First-principles data

| Formula | Space group | Functional | Calculated energy gap [eV] |
|---|---|---|---|
| orthorhombic Ni₉S₈ | - | DFT (r2SCAN) | 0.00 |
| Cs₆ZnS₄ | P6₃mc | hybrid DFT (HSE06) | 2.64 |
| Zr₂FeP₂ | C2/m | DFT (r2SCAN) | 0.00 |
| CeUZn2Sb2O2 | P4mm | hybrid DFT (HSE06) | 0.32 |